Computed values

H-Ge(110) surface with each top Ge atom singly terminated, etch step (*Ge)(*GeH)2GeH + NH3(g) → (*Ge)(*GeH)GeH(NH2) + *GeH2 (NH3 breaking the Ge-Ge chain bond), 1.36 nm² cell | r2SCAN+rVV10 | Ge-N distance at the transition state (a bond that the reaction forms): 1.92 Å | Ge-H distance at the transition state (a bond that the reaction forms): 1.69 Å | nitrogen–hydrogen separation in the transition state for the bond that breaks: 1.44 angstrom | scissile Ge–Ge bond length in the transition-state geometry: 3.64 angstrom | lower limit for the imaginary reaction-coordinate frequency of the activated complex: 864 cm-1